Computed values

Formula; Symmetry; System; Theory; Nuclear quadrupole coupling constant (NQCC) of gallium-69 [MHz]; ∫(ρ↑ − ρ↓) dV over the atom's Voronoi cell [electrons]
wurtzite GaN; -; V_N–Ge_Ga pair, charge +1, spin 1/2, about C3v symmetry, nucleus: Ga with 4 N at 1.94 to 1.97 Å, 3.23 Å from the atom with the most spin, mean of 3 alike; r²SCAN on HSE06 geometries; 11.3; 0.008
beta-Ga2O3; C2/m, #12; Li_Ga–Be_Ga pair, charge 0, spin 1/2, on the Ga site with 4 O at a mean 1.84 Å and the Ga site with 4 O at a mean 1.84 Å, about C1 symmetry, nucleus: Ga with 6 O at 1.94 to 2.08 Å, 1.96 Å from the atom with the most spin; r²SCAN on HSE06 geometries; 11.2; -0.005